ordered Ge$_{0.5}$Si$_{0.5}$O$_2$ [P-42$_1$m, no. 113], (100) surface plane, film thickness 8.6 Å | PBEsol+D3 | electron affinity (EA) 5.43 eV
Ga4Al2Sb3As3 [Cm], (010) surface, 6.3 Å film | PBEsol (remark: doubtful) | electron work function 4.84 eV
barium telluride BaTe, (110)-oriented film, thickness ≈ 10 Å | HSE06@PBE | computed band gap 2.25 eV
SiO$_2$ [Cc, no. 9], (010) surface plane, film thickness 13.1 Å | PBEsol | electron affinity (EA) 4.93 eV; vs observed: SiO2 (phase not stated): electron affinity = 0.9 eV